compound; symmetry; system; theory; remark; E_form [eV/atom]
Y2Pd12BiSb; I4/mmm; -; AM05; doubtful: it includes the strain energy of another functional's geometry; -0.55
rhombohedral Pt₆Y₂Si; R3̄m, No. 166; -; mBEEF; doubtful: it includes the strain energy of another functional's geometry; -1.19
rhombohedral NbTaTi₂C₃; R3m, No. 160; -; r2SCAN+SOC; doubtful: it includes the strain energy of another functional's geometry; -0.83
monoclinic PtPdCs₄Te₄; C2/m, No. 12; -; r²SCAN; -; -0.98
orthorhombic WMnGa₂O₈; Cmmm, No. 65; -; HSE06; doubtful: it includes the strain energy of another functional's geometry; -1.87
monoclinic SrBaGeS₄; P2₁/m, No. 11; -; LDA; doubtful: it includes the strain energy of another functional's geometry; -1.57
monoclinic Ni₂PdPtGe₄; Pm, No. 6; -; r²SCAN; -; -0.36
LiTlCl4; C2/m; sheet, 1 layer; rVV10; -; -1.18
tetragonal Mn₅B₂Ga; I4/mcm, No. 140; -; r²SCAN; -; -0.23
triclinic Cu₃Na₃P₂Se₈; P1, No. 1; -; PBEsol; -; -0.41
rhombohedral SnGaBiTe; R3m, No. 160; -; PET-OMAD-S (machine-learned potential); doubtful: it includes the strain energy of another functional's geometry; -0.07
ZnSnBi2; I-42d; -; PET-OMat-S (machine-learned potential); -; 0.10